Computed values

When one HF molecule on free-standing graphene with a four-atom hole (one C and its three neighbours) is calculated with rev-vdW-DF2 on r²SCAN+rVV10 geometries (remark: r2SCAN+rVV10 missed its lab check on the few such cases measured; assumes that the spin changes freely; partly strain, at r2SCAN+rVV10's lattice constant), the E_a for membrane permeation (from the physisorbed state) is 2.33 eV.

When one Ne atom on free-standing graphene with a trivacancy is calculated with RPBE-D3(0) on r²SCAN+rVV10 geometries (remark: r2SCAN+rVV10 missed its lab check on the few such cases measured; assumes that the spin changes freely; partly strain, at r2SCAN+rVV10's lattice constant), the E_a for membrane permeation (from the physisorbed state) is 3.22 eV.

When one HF molecule on free-standing monolayer h-BN with a 13-atom hole (the three rings about one B) whose 9 rim atoms each carry one H is calculated with HSE06-D3(BJ) on r²SCAN+rVV10 geometries (remark: r2SCAN+rVV10 missed its lab check on the few such cases measured; partly strain, at r2SCAN+rVV10's lattice constant), the E_a for membrane permeation (from the physisorbed state) is 0.162 eV.